Simulation summary

SCAN run on PbAg2 (space group Fm-3m) finished: avg. Fermi velocity v_F = 10.72 10⁵ m/s
GGA-PBE run on B2 IrAl (space group Pm-3m) finished: avg. Fermi velocity v_F = 4.395 10⁵ m/s, Voigt–Reuss–Hill shear modulus = 88.96 GPa, E_VRH = 236.5 GPa, elastic tensor component C11 = 300.0 GPa, elastic tensor component C12 = 195.6 GPa, elastic tensor component C44 = 127.1 GPa
r2SCAN+D4 run on Se (space group Pmma), -1.2% biaxial strain in the (100) plane (remark: doubtful) finished: avg. Fermi velocity v_F = 11.80 10⁵ m/s
GGA-PBEsol run on hcp Tm (space group P63/mmc), -3% uniaxial strain along [11-20] finished: avg. Fermi velocity v_F = 0.444 10⁵ m/s, degree of spin polarisation around E_F = -89.01 %, largest atomic spin magnetic moment = 1.205 Bohr magnetons, uniaxial stress (tension positive) = -1.106 GPa [experimental value: unstrained Tm (hexagonal, P63/mmc): ordered moment = 7 μB (for Tm, neutron diffraction)]